TASK gives cubic PbZrO3 in Pm-3m, cubic a CBM effective mass of 0.32 m₀.
PBEsol gives SiGa in P63mc, hexagonal an atomic volume of 21 Å³/atom.
MACE-MPA-0 (machine-learned potential) gives Bi2CoAlO6 in P4/mmm a Voigt–Reuss–Hill shear modulus of 84.72 GPa, an E_VRH of 212.0 GPa, an elastic constant C11 of 262.4 GPa, an elastic constant C12 of 65.57 GPa, an elastic constant C13 of 95.11 GPa and an elastic constant C33 of 242.7 GPa.
r2SCAN gives In5N2P3 in Cm, monoclinic a minimum first-shell distance around P of 2.479 angstrom and a longest P–neighbour distance in the first coordination sphere of 2.554 angstrom.